compound  space group  case  theory  effective mass of electrons [mₑ]
rhombohedral SnTiCd2O6  R3  -2% isotropic strain within the (0001) plane  DFT (PBEsol)  0.33
cubic strontium zirconate  Pm-3m  -  DFT (PBEsol)  0.49